DFT results

GGA-PBE predicts that WMo3Se3Te5 in P3m1 (remark: doubtful: it includes the strain energy of another functional's geometry) has a formation energy of -0.35 eV per atom.